crystal & space group & case & functional & remark & result \\
\hline
cubic LiMgPtSb & #216 & point defect Mg_{Li} (q = 0), 32-atom simulation cell & vdW-DF & - & density of states N(E) averaged over approximately EF ± 0.4 eV 0.237 states/eV per atom \\
hexagonal Ca2MgZn3 & #194 & point defect Cd_{Mg}, substitution level 1/6 & DFT-PBEsol & - & density of states N(E) averaged over approximately EF ± 0.4 eV 0.536 states/eV per atom \\
monoclinic Ta4BiS7 & #12 & closely spaced dopants & r2SCAN+D3(BJ) & - & density of states N(E) averaged over approximately EF ± 0.4 eV 0.476 states/eV per atom \\
orthorhombic Ti3AsN & #63 & point defect N_{As} (q = 0), 30-atom simulation cell & DFT (r2SCAN) & - & density of states N(E) averaged over approximately EF ± 0.4 eV 0.500 states/eV per atom \\
hexagonal CeIrAlH2 & #194 & point defect Ce_{Al} (q = 0), 30-atom simulation cell & DFT (r2SCAN) & - & density of states N(E) averaged over approximately EF ± 0.4 eV 0.687 states/eV per atom; spin polarisation in the vicinity of the Fermi level 38.53 %; highest spin magnetic moment among all atomic sites 0.931 Bohr magnetons \\
tetragonal NbNi2Si2 & #139 & point defect Co_{Ni}, substitution level 1/10 & DFT (r2SCAN) & - & density of states N(E) averaged over approximately EF ± 0.4 eV 0.477 states/eV per atom; spin polarisation in the vicinity of the Fermi level -8.70 %; total spin magnetic moment of the cell 2.38 Bohr magnetons; highest spin magnetic moment among all atomic sites 1.057 Bohr magnetons \\
trigonal Rh5Co7 & #156 & - & DFT (r2SCAN) & - & density of states N(E) averaged over approximately EF ± 0.4 eV 0.889 states/eV per atom; spin polarisation in the vicinity of the Fermi level -38.41 %; highest spin magnetic moment among all atomic sites 2.170 Bohr magnetons \\
trigonal RuCoPbO6 & #149 & point defect V_{O} (q = 0), 27-atom simulation cell & DFT-PBEsol & doubtful & density of states N(E) averaged over approximately EF ± 0.4 eV 0.591 states/eV per atom; spin polarisation in the vicinity of the Fermi level 9.70 %; total spin magnetic moment of the cell 2.429 Bohr magnetons; highest spin magnetic moment among all atomic sites 0.569 Bohr magnetons \\